Computed values

Task: estimate the B3LYP-D4/C-PCM result for the first saddle point on the reaction path for Al–O bond rupture by HF in water-solvated AlF2(H2O)-OAl(OH)2(H2O) (cluster model for Al2O3) (3 further explicit waters, etchant at 1 mol/L, a path on which the metal first binds the new group; at this point: Al-F forms and H transfer).
Answer: interatomic distance r(Al-O) for the bond to the departing group 1.881 angstrom, magnitude of the imaginary vibrational frequency 73 cm^-1, forming Al–F bond distance 2.731 angstrom and entering group–reaction centre–leaving group angle 83 deg